Simulation summary

Q: What does PBEsol give for a Mg-on-Mn substitution in Mn2Al in I4/mmm (1 in 18)?
A: The substitution energy E_sub is 2.49 eV.